DFT results

Crystal, Symmetry, Functional, Remark, Result, expt.
hafnium oxysulfide, P213, mBJ, -, harmonic average of the effective mass of holes over crystal directions 0.700 m_0, -
fluorite-type tin dioxide, -, rSCAN, doubtful: it includes the strain energy of another functional's geometry, ΔH_f -1.70 eV atom⁻¹, "SnO2 (cassiterite, P42/mnm): formation enthalpy -580.8 kJ/mol (298 K)"